Compound	System	Theory	Remark	In 1s BE shift (initial state only) vs. mean In BE of the defect-free film [eV]	In 1s binding energy shift in the initial-state approximation, relative to the same atom without the defect [eV]
amorphous InGaO_x (In/Ga = 1/2)	In atom (bonded to 6 O; 2.95 Å from the defect) at interstitial H (charge +1; as a hydroxyl; nearest metals Ga at 2.3 Å, In at 2.4 Å, In at 2.6 Å, Ga at 2.7 Å and In at 2.9 Å)	r2SCAN	not checked against measurements; a learned potential made the glass; without the cell's charged background, about 0.2 eV higher per unit of positive charge; with the core hole its sign may differ	0.12	-0.14
InGaZnO4 (amorphous)	In atom (bonded to 5 O; 3.89 Å from the defect) at an O vacancy with one H 2.2 Å away (charge -1; as H on metal; the missing O was bonded to 1 In, 1 Ga and 1 Zn; the metals nearest to the vacant site are In at 1.6 Å, Ga at 1.7 Å, Zn at 2.5 Å, Zn at 2.7 Å and Ga at 3.7 Å)	r2SCAN	not checked against measurements; a learned potential made the glass; metals trap two of the electrons, and in HSE06 such forms are almost never as stable as charge +1; without the cell's charged background, about 0.2 eV higher per unit of positive charge; with the core hole its sign may differ	0.23	-0.16